Simulation summary

formula	space group	case	theory	remark	result
decomposition of surface-bound MoO2Br2 to surface-bound MoOBr2 and O on Mo(110) with 10.7 coadsorbed Si atoms per nm²	-	cell cross-section 1.12 nm^2	RPBE//rev-vdW-DF2	an adsorbed state may be short-lived	Ea from the adsorbed reactant 0.99 eV
a single Mo adatom on Al(111) with Pb in a quarter of its top layer	-	-	r2SCAN+rVV10	the adatom is metastable, as it's lower once it enters or rearranges the surface; functionals disagree on its spin; the added element's arrangement is assumed	shortest interatomic distance to Al at the equilibrium adsorption site (lowest in energy) 2.51 angstrom; adatom height at the lowest-energy site, relative to the outermost atom of the clean surface 0.39 angstrom; net atomic charge from Bader analysis at the most stable site -1.62 e; magnitude of the Hirshfeld atomic spin population N↑ − N↓ of the adatom at the minimum-energy site 1.29 Bohr magnetons
zinc-blende ZnSe	F-43m	Ge on Zn's site, neutral	r2SCAN + T-matrix	not checked against measurements	lowest frequency of resonant phonon scattering, identified from phase shifts, sharp or broad 1.2 THz
unpassivated germanium (100) in the p(2×2) tilted-dimer structure	-	O atom (bonded to C, and to Ge of the surface) of intact adsorbed EtCOOH, adsorbed at a surface density of 0.78 × 10¹⁴ per cm²	PBEsol ΔSCF on r2SCAN+rVV10 geometries	less sure, as electrons probably drifted into a level that the hole pulls down	O 1s BE (vs. E_vac of the adsorbate-free surface, one-point calibration to experiment) 537.83 eV
dimerized Si0.5Ge0.5(100)-(2×1) with all dimer atoms singly capped by hydrogen	-	etch step (*GeH)(*Si)2SiH + H2O2(g) → (*GeH)(*Si)SiH(OH) + *Si(OH) (H2O2 breaking the Si-Si back bond), central Si, starting bonds to H/Si/Si/Ge = 1.49/2.35/2.36/2.46 Å, dissociation of the 2.36 Å bond, 1.22 nm² per cell	r2SCAN+rVV10	one random arrangement of the alloy	ZPE correction to the reaction energy (separated reactants → product) 0.05 eV
gaseous BH2Br	-	name: bromoborane	binary-encounter-Bethe (BEB) theory on G0W0 levels//ωB97X-D3(BJ)	this method missed its lab check	total electron-impact ionization cross section at the peak 6.92 Å²
bare Ir(111)	-	band of the rock of CH2 bonded to two C (mixed with the rock of CH3 bonded to C; the higher in wavenumber of 2 such; one mode per cell) at the reacting site after the step Ru(EtCp)2 → C14H17Ru* + H* (Ru(EtCp)2 dissociates at a C-H bond of an ethyl's CH3), 1.0 nm² cell	GGA-PBEsol	such values missed their lab check in r2SCAN+rVV10; the product may have lower forms	harmonic normal-mode frequency 755 1/cm
HfZrO4	Pc	N on O's site next to W on Hf's site, polar orthorhombic phase, Hf and Zr in alternate (001) planes, charge +3, on the O site with 2 Hf at 2.04 to 2.13 Å and 1 Zr at 2.17 Å, atom: W with 1 N at 1.86 Å and 6 O at 1.90 to 2.22 Å, part of the defect	HSE06 ΔSCF on r2SCAN geometries	such values missed their lab check, which had only other elements	W 4f XPS chemical shift vs. W on the Hf site (q = +2) -0.76 eV